DFT results

We ran r2SCAN+rVV10 on triclinic Mo10Ag6O33 (P-1, #2) and found that its net magnetic moment μ is 0.0 μB per atom.
When tetragonal Ni2CaSi3 (I-4m2, #119) is calculated with r²SCAN, the atomic volume is 15 Å3/atom.
We ran GGA-PBE on cubic Mn2Ti (Fd-3m, #227) and found that its net magnetic moment μ is 0.4 μB per atom.
When NaH (Fm-3m) is calculated with r²SCAN, the formation enthalpy is -0.3 eV atom⁻¹. In the lab, it shows a formation enthalpy of -0.29 eV/atom (298 K, calorimetry).